- Hf3Te [Pm-3m, No. 221]: r2SCAN, from the Fermi surface average plasma frequency ωp 4.66 eV
- K3Ta2O7 [I4/mmm, No. 139]: r2SCAN, from the Fermi surface average plasma frequency ωp 1.39 eV
- Co2P-type MnFeP: r2SCAN, from the Fermi surface average plasma frequency ωp 1.48 eV
- HoWC2 [Pnma, No. 62]: r2SCAN, from the Fermi surface average plasma frequency ωp 3.30 eV
- Ti2NbO6 [P42/mnm]: r2SCAN+rVV10, from the Fermi surface average plasma frequency ωp 2.63 eV
- Sb4As3 [R-3m]: r2SCAN+rVV10, from the Fermi surface average plasma frequency ωp 2.07 eV
- Ca3Pd2Ga2 [Pbcm, No. 57]: r2SCAN, from the Fermi surface average plasma frequency ωp 2.22 eV
- 1T-LiTiSe2 [P-3m1, No. 164]: r2SCAN+rVV10, from the Fermi surface average plasma frequency ωp 1.62 eV
- Hf2Au [I4/mmm]: r2SCAN, from the Fermi surface average plasma frequency ωp 3.80 eV
- In3Se4 [R-3m, No. 166]: r2SCAN+rVV10, from the Fermi surface average plasma frequency ωp 3.38 eV
- TaMoN [P4/nmm, No. 129]: r2SCAN, from the Fermi surface average plasma frequency ωp 5.54 eV
- MoPd2 [Immm, No. 71]: r2SCAN+rVV10, from the Fermi surface average plasma frequency ωp 5.71 eV